DFT results

2H-AlN, carbon-boron pair ($\mathrm{C_{N}}$–$\mathrm{B_{Al}}$), ground-state structure at each charge state q; r2SCAN (remark: not checked against measurements); E(0/1-) - E$_{VBM}$: 1.50 eV; pressure derivative of the (0/-1) level position above the valence-band maximum: 4 meV/GPa; pressure coefficient of the energy separation from the (0/-1) level up to the CBM: 38 meV/GPa
gas-phase dissociative electron attachment e⁻ + SnH3(vinyl) → SnH2(vinyl)⁻ + H; CCSD(T)//ωB97X-D3(BJ) (remark: not checked against measurements); E$_{th}$ (thermochemical, 0 K): 1.29 eV
h-BN (P63/mmc), Pd on B's site; HSE06 (remark: less sure for a partly filled d or f shell; the host's gap may be too narrow); E(2-/3-) - E$_{VBM}$: 5.05 eV; E$_{CBM}$ - E(2-/3-): 0.46 eV
gas-phase reaction Cu2(iPr-amd)2 → 2 Cu(iPr-amd), iPr-amd: N,N'-diisopropylacetamidinate; optB88-vdW//PBE0-D3(BJ) (remark: not checked against measurements); ΔH$_{diss}$ at 298 K: 419.3 kJ/mol
Si-N bond breaking by acid hydrolysis (H$_3$O⁺ in water, Si3N4 cluster model Si(NH$_2$)$_2$F-NHSiH$_3$), 1 further explicit water, etchant at 1 mol/L, associative path; ωB97M-V/C-PCM//B3LYP-D4 (remark: this method missed its lab check; with so few waters the separated reactants lie too high, so the etchant seems too reactive); Gibbs free energy of the third intermediate (adduct) relative to the separated reactants at 25 °C: -129.5 kJ/mol; Gibbs free energy of the fourth transition state (Si-N bond cleavage) relative to the separated reactants at 25 °C: -112.4 kJ/mol; ΔG(separated reactants → product complex) at 25 °C: -141.0 kJ/mol
PdAl intermetallic (#198), (210) facet, outer planes as cut: AlPd/AlPd/Pd/Al at depths of 0.0/1.5/1.7/1.8 Å; optB88-vdW//rev-vdW-DF2 (remark: not checked against measurements); work function Φ: 4.45 eV
single Cu adatom on the W_0.75Mo_0.25 top layer of W(110); PBEsol (remark: not checked against measurements; the added element's arrangement is assumed); surface migration energy by the hopping mechanism, easiest direction: 0.385 eV
amorphous oxide of In and Ga in the atomic ratio 1:1, In atom (bonded to 6 O at 2.14 to 2.23 Å), no defects, quench #3; r2SCAN (remark: such values missed their lab check, which had only other elements; a learned potential made the glass; the sign means little, as η is near 1); quadrupole coupling constant C_Q of ¹¹⁵In: -102 MHz; electric-field-gradient (EFG) asymmetry η: 0.93
clean Cu(111), reaction [C2H3O2]* + AlMe2(OiPr) → Me* + [C2H3O2]AlMe(OiPr)* (AlMe2(OiPr) = isopropoxodimethylaluminium) at a full inhibitor layer of acetic acid (bound by AcOH → C2H3O2* + ½ H2; 6.7 per nm²), less one molecule per cell,, 1.48 nm² supercell; r2SCAN+rVV10 (remark: not checked against measurements); transition-state energy relative to the separated reactants: -0.72 eV; reaction barrier from the adsorbed state: 0.64 eV; reaction energy from the separated reactants to the adsorbed products: -2.24 eV
I⁻ formation from gas-phase VI by electron attachment with loss of atomic V; ωB97M-V//ωB97X-D3(BJ) (remark: not checked against measurements; a ground state's spin is unsure); E$_{th}$ (thermochemical, 0 K): -0.03 eV
amorphous In-Zn oxide (In:Zn = 1:5), O atom (bonded to 1 In and 3 Zn; 2.88 Å from the defect) at interstitial H (charge +1; as a hydroxyl; nearest metals Zn at 2.5 Å, Zn at 2.5 Å, Zn at 2.5 Å, Zn at 2.6 Å and Zn at 2.7 Å); LAK on r2SCAN geometries (remark: such values missed their lab check; a learned potential made the glass); NQCC C_Q for ¹⁷O: 5.50 MHz
a-HfO$_2$ (6.7 OH/nm²), reaction [C4H9S]* + HfCl4 → Cl* + [C4H9S]HfCl3 at a full inhibitor layer of butanethiol (bound by BuSH + OH* → C4H9S* + H2O; 3.3 per nm²), 1.19 nm² supercell; rev-vdW-DF2//r2SCAN+rVV10 (remark: not checked against measurements; one patch of a glass that a learned potential made); reaction energy to the fully separated products, referenced to the separated reactants: 0.32 eV